Simulation summary

Compound; Space group; Case; Theory; Remark; Phonon frequency (below which 50% of the heat is carried) [THz]; Phonon mean free path (below which 50% of the heat is carried) [nm]
ZB indium(III) arsenide; -; erbium at the indium position, charge state 0, defect concentration 1×10²⁰ cm⁻³, T = 300 K, within the RTA; HSE06 (partly with r²SCAN force constants) + T-matrix and Boltzmann transport; the same calculation in r2SCAN missed its lab check; 0.95; 320
boron nitride (BN); F-43m; cobalt at the boron position, charge state -1, 3 unpaired electrons, free-carrier scattering neglected, defect concentration 1 × 10²⁰ cm⁻³, T = 300 K, RTA; r²SCAN + T-matrix and Boltzmann transport; "this method missed its lab check on dopants that give free carriers; the defect's scattering is probably a little low; leaves out scattering by the defect's spin or reorientation"; 10; 100
ZnInGaO4; R3m; Cr on In's site, ordered model, neutral, 3 unpaired electrons, 1e20 defects/cm³, 300 K, relaxation-time approximation; HSE06 (partly with r²SCAN force constants) + T-matrix and Boltzmann transport; "the same calculation in r2SCAN missed its lab check; leaves out scattering by the defect's spin or reorientation; the real, disordered material conducts heat much less well"; 1.8; 180
α-gallia; -; antimony at the gallium position, charge state +2, free-carrier scattering neglected, defect concentration 1 × 10²⁰ cm⁻³, T = 300 K, RTA; r²SCAN + T-matrix and Boltzmann transport; "this method missed its lab check on dopants that give free carriers; the defect's scattering is probably a little low"; 2.5; 69
hexagonal gallium(III) nitride; -; scandium at the gallium position, charge state 0, defect concentration 1×10²⁰ cm⁻³, T = 300 K, within the RTA; r²SCAN + T-matrix and Boltzmann transport; this method missed its lab check; 2.9; 360
sapphire (aluminium oxide); -; lanthanum at the aluminum position, neutral, La relaxed off-center, defect concentration 1 × 10²⁰ cm⁻³, 300 K, RTA; r²SCAN + T-matrix and Boltzmann transport; "this method missed its lab check; may not be converged in the phonon mesh"; 5.0; 34
4H-silicon carbide; -; lithium at the carbon position, polytype 4H, site C(k), defect charge +3, Li off-site after relaxation, similar to interstitial + adjacent vacancy, free-carrier scattering excluded, 1E20 defects/cm3, temperature 300 K, relaxation-time approx.; PBEsol (partly with r²SCAN force constants) + T-matrix and Boltzmann transport; "the same calculation in r2SCAN missed its lab check on dopants that give free carriers; the defect's scattering is probably a little low; from a small supercell, whose images affect the defect strongly"; 2.3; 1800
zinc-blende InP; F-43m; Er on In's site, neutral, 1e20 defects/cm³, 300 K, relaxation-time approximation; PBEsol (partly with r²SCAN force constants) + T-matrix and Boltzmann transport; the same calculation in r2SCAN missed its lab check; 1.1; 200
diamond cubic Si; Fd-3m; interstitial Ar, neutral, 1e20 defects/cm³, 300 K, relaxation-time approximation; PBEsol (partly with r²SCAN force constants) + T-matrix and Boltzmann transport; the same calculation in r2SCAN missed its lab check; 1.5; 1900
zincblende GeSi; -; niobium at the silicon position, 300 K, relaxation time approx., ordered approximant, 1e20 defects/cc, each with charge -1 and 2 unpaired e⁻, excl. free-carrier scattering; HSE06 (partly with r²SCAN force constants) + T-matrix and Boltzmann transport; "the same calculation in r2SCAN missed its lab check on dopants that give free carriers; leaves out scattering by the defect's spin or reorientation; from a small supercell, whose images affect the defect strongly; the real, disordered material conducts heat much less well"; 1.3; 850
wurtzite AlN; P63mc; Bi on Al's site, neutral, 1e20 defects/cm³, 300 K, relaxation-time approximation; r²SCAN + T-matrix and Boltzmann transport; this method missed its lab check; 7.1; 47
cubic boron arsenide; F-43m; interstitial fluorine atom, charge state -1, free-carrier scattering neglected, defect concentration 1 × 10²⁰ cm⁻³, T = 300 K, RTA; PBEsol (partly with r²SCAN force constants) + T-matrix and Boltzmann transport; the same calculation in r2SCAN missed its lab check on dopants that give free carriers; 4.5; 260
diamond (carbon); -; interstitial magnesium atom, charge state 0, defect concentration 1×10²⁰ cm⁻³, T = 300 K, within the RTA; HSE06 (partly with r²SCAN force constants) + T-matrix and Boltzmann transport; "the same calculation in r2SCAN missed its lab check; from a small supercell, whose images affect the defect strongly"; 3.8; 3000
rutile stannic oxide; -; arsenic at the tin position, charge state +1, free-carrier scattering neglected, defect concentration 1 × 10²⁰ cm⁻³, T = 300 K, RTA; r²SCAN + T-matrix and Boltzmann transport; "this method missed its lab check on dopants that give free carriers; the defect's scattering is probably a little low"; 2.7; 87
zincblende gallium(III) phosphide; -; chlorine at the phosphorus position, charge state +2, free-carrier scattering neglected, defect concentration 1 × 10²⁰ cm⁻³, T = 300 K, RTA; r²SCAN + T-matrix and Boltzmann transport; "this method missed its lab check on dopants that give free carriers; the defect's scattering is probably a little low"; 1.4; 570
rutile germanium oxide; -; antimony at the germanium position, charge state +1, free-carrier scattering neglected, defect concentration 1 × 10²⁰ cm⁻³, T = 300 K, RTA; r²SCAN + T-matrix and Boltzmann transport; "this method missed its lab check on dopants that give free carriers; the defect's scattering is probably a little low"; 3.9; 71
zincblende boron phosphide; F-43m; hafnium at the boron position, RTA at 300 K, 1×10²⁰ cm⁻³ defects in the +1 charge state, Hf displaced from the lattice site on relaxation, without phonon–carrier scattering; r²SCAN + T-matrix and Boltzmann transport; this method missed its lab check on dopants that give free carriers; 6.0; 61
β-silicon nitride; -; indium at the silicon position, charge state -1, free-carrier scattering neglected, defect concentration 1 × 10²⁰ cm⁻³, T = 300 K, RTA; HSE06 (partly with r²SCAN force constants) + T-matrix and Boltzmann transport; "the same calculation in r2SCAN missed its lab check on dopants that give free carriers; the defect's scattering is probably a little low; may not be converged in the phonon mesh; this method makes the pure crystal's conductivity far too high"; 3.1; 73
monoclinic hafnium dioxide; P21/c; calcium at the hafnium position, charge state -2, free-carrier scattering neglected, defect concentration 1 × 10²⁰ cm⁻³, T = 300 K, RTA; r²SCAN + T-matrix and Boltzmann transport; "this method missed its lab check on dopants that give free carriers; the defect's scattering is probably a little low; the host's anharmonic force constants fit less well than usual"; 2.2; 42
zincite (zinc(II) oxide); -; arsenic at the zinc position, charge state +3, free-carrier scattering neglected, defect concentration 1 × 10²⁰ cm⁻³, T = 300 K, RTA; PBEsol (partly with r²SCAN force constants) + T-matrix and Boltzmann transport; "the same calculation in r2SCAN missed its lab check on dopants that give free carriers; the defect's scattering is probably a little low"; 1.5; 170
wurtzite beryllia; -; hydrogen at the oxygen position, charge state +1, free-carrier scattering neglected, defect concentration 1 × 10²⁰ cm⁻³, T = 300 K, RTA; HSE06 (partly with r²SCAN force constants) + T-matrix and Boltzmann transport; "the same calculation in r2SCAN missed its lab check on dopants that give free carriers; the defect's scattering is probably a little low"; 8.1; 53
magnesia (MgO); Fm-3m; beryllium at the magnesium position, neutral, Be relaxed off-center, defect concentration 1 × 10²⁰ cm⁻³, 300 K, RTA; PBEsol (partly with r²SCAN force constants) + T-matrix and Boltzmann transport; the same calculation in r2SCAN missed its lab check; 5.7; 30